Simulation summary

low-density amorphous InGaZnO4 (4.75 g/cm³), O atom (neighbours Ga at 1.84 Å (which has 4 O), Ga at 1.88 Å (4 O), In at 2.25 Å (4 O)), defect-free, quenched sample 3, 1 eV broadening, energy scale calibrated to ZnO's measured peak / LAK with a full core hole on r²SCAN geometries (remark: not checked against measurements; a learned potential made the glass) / peak cross-section of the O K-edge absorption (1st of 2 peaks): 1.24 Mb / peak cross-section of the O K-edge absorption (2nd of 2 peaks): 0.87 Mb